crystal & space group & functional & states at the Fermi level [per eV per atom] \\
\hline
tetragonal Sn$_{2}$RhMgLa & P4/nmm & r2SCAN & 0.42 \\
Zr2FeRu & P4/mmm & r2SCAN & 0.36 \\
orthorhombic PtNa$_{3}$H$_{4}$ & Cmcm & r2SCAN & 0.10 \\
trigonal Ga$_{2}$BaGe$_{2}$ & P$\bar{3}$m1 & r2SCAN & 0.15 \\
trigonal Zn$_{2}$Ni$_{3}$Ge & P$\bar{3}$m1 & r2SCAN & 0.49 \\
tetragonal Ir$_{4}$LaCaSi$_{4}$ & P4/mmm & r2SCAN & 0.31 \\
monoclinic Sn$_{3}$Au$_{3}$Ca & P2$_{1}$/m & r2SCAN & 0.36 \\
rhombohedral Ga$_{2}$ZnNi$_{4}$Y & R$\bar{3}$m & r2SCAN & 0.55 \\